Calculated properties

cubic diamond (C), Cl(C), charge +2, 1 unpaired electron, no free-carrier scattering, 1e20 defects/cm³ | r2SCAN + T-matrix and Boltzmann transport (remark: this method missed its lab check on dopants that give free carriers; leaves out scattering by the defect's spin or reorientation) | mean defect-induced phonon scattering rate at 4 THz 1.3 ns⁻¹ | mean defect-induced phonon scattering rate at 6 THz 15 ns⁻¹ | mean defect-induced phonon scattering rate at 8 THz 280 ns⁻¹ | mean defect-induced phonon scattering rate at 12 THz 200 ns⁻¹ | mean defect-induced phonon scattering rate at 16 THz 140 ns⁻¹ | mean defect-induced phonon scattering rate at 24 THz 140 ns⁻¹
wurtzite AlN, Al(N), charge -1, spin 1/2, about Cs symmetry, nucleus: Al with 4 Al at 2.25 to 2.27 Å, part of the defect and with the most spin | HSE06 hybrid DFT | aluminum-27 nuclear quadrupole coupling eQV_zz/h 24.3 MHz | quadrupolar asymmetry parameter η_Q 0.15 | site spin magnetisation (Voronoi-cell integration) 0.382 electrons | s contribution to the site's PAW-sphere spin magnetisation 0.004 electrons | site-projected net spin of p character (PAW sphere) 0.164 electrons | d contribution to the site's PAW-sphere spin magnetisation 0.007 electrons
an α-In2Se3-type monolayer of In2S3, at +4% biaxial strain, relaxed from a polar start, fourfold metal below and sixfold above | HSE06 on r2SCAN+rVV10 geometries (remark: not checked against measurements) | valence band maximum at the K point with respect to the top-surface vacuum level -7.816 eV | CBM energy at the Γ point referenced to the top-surface vacuum level -6.020 eV
wurtzite GaN (P6₃mc), Ptᵢ, net spin 0 μB at charge +4 and 1 μB at charge +3 | DD-r2SCAN + one-dimensional multiphonon theory with HSE06 coupling (remark: one charge is never the lowest (negative U); the carrier changes its orbital on the way; the repulsion is overstated; such values missed their lab check badly, and real capture can be far faster) | hole capture cross-section σ_p at 300 K via direct multiphonon emission, defect charge q = +3 before capture 2e-24 cm²
N DB with two Si back bonds near the Si₃N₄/GaN interfaces on the polar faces, 2.7 Å into the amorphous Si3N4 from interface 1, the Ga face, (0001), of GaN against Si3N4, total charge 0, reaction: N-H + H′2 → N-H′ + HH′ | r2SCAN+rVV10 (remark: one path at one site in one model; the bonds that change differ from those named; more than one step, with one saddle converged; not checked against measurements) | forward activation energy 0.20 eV | backward barrier 1.29 eV
otherwise clean Si(001)-2×1 with an in-plane strain of −3.0%, reaction SiH2Cl* → SiH2* + Cl* (decomposition of an adsorbed fragment; the group's Cl moves to a surface Si atom that is three or more bonds from its site, and its Si atom bonds to a surface Si atom that is two bonds from its site) at the two atoms of one dimer (Si-SiH2Cl and Si-Cl), 2.22 nm² cell | rev-vdW-DF2//r2SCAN+rVV10 (remark: not checked against measurements) | ΔE_r (product at best site found) -0.76 eV
YAu₂ (I4/mmm), r2SCAN structure | LAK | ρλ along the a axis at constant λ 17.3 ×10⁻¹⁶ Ω m² | ρλ along the c axis at constant λ 13.1 ×10⁻¹⁶ Ω m² | resistivity scaling figure of merit ρλ (constant-λ approximation, from orientation-averaged σ) 15.6 ×10⁻¹⁶ Ω m²
amorphous In-Zn mixed oxide with a molar In-to-Zn ratio of 5:1, O atom (bonded to 3 In and 1 Zn; 3.75 Å from the defect) at interstitial H (charge +1; as a hydroxyl; nearest metals Zn at 2.2 Å, In at 2.5 Å, In at 2.5 Å, Zn at 2.7 Å and In at 2.8 Å) | HSE06 on r2SCAN geometries (remark: such values missed their lab check; a learned potential made the glass) | ¹⁷O quadrupole coupling C_Q (eQV_zz/h) 1.84 MHz